When HfTaS₃Se [Pm, No. 6] is calculated with r2SCAN+D3(BJ), the average DOS within approximately ±0.2 eV of the Fermi level is 0.339 states/eV per atom.